Calculated properties

At the r2SCAN level, Hf3SiO8 (space group P-43m, cubic) shows a work of adhesion to Ag(001) by r2SCAN of 0.35 J/m² and a wetting ratio with Ag(001) by r2SCAN of 0.17.
At the r2SCAN level, PbFCl-type LaSF (partner: Ag(001)) shows a work of adhesion to Ag(001) by r2SCAN of 0.54 J/m², a wetting ratio with Ag(001) by r2SCAN of 0.27 and an energy of the interface with Ag(001) by r2SCAN of 1.05 J/m².
According to r2SCAN, InB3O6 (space group Ibam) (partner: Ag(001)) has a work of adhesion to Ag(001) by r2SCAN of 0.35 J/m², a wetting ratio with Ag(001) by r2SCAN of 0.17 and an energy of the interface with Ag(001) by r2SCAN of 1.03 J/m².